isopropyl alcohol (IPA) on a clean Cu(100) surface, adsorbed without dissociation, 0.99/nm² by rev-vdW-DF2 -> shortest adsorbate–surface O–Cu distance 2.29 Å